{"compound": "dimethylaluminum chloride on clean TaC(100)", "system": "associative (non-dissociative) adsorption at 0.78 nm⁻²", "method": "vdW-DF2", "min. d(Cl–Ta), adsorbate Cl to surface Ta [Å]": 2.72}
{"compound": "SiMe3Cl adsorbed on bare cubic TaN(100), distorted", "system": "coverage 0.65 per nm², intact", "method": "rev-vdW-DF2", "remark": "the thin slab distorts; the surface is metastable, as it has a lower form; at best metastable, as a reacted form is lower in r2SCAN+rVV10", "min. d(Cl–Ta), adsorbate Cl to surface Ta [Å]": 2.73}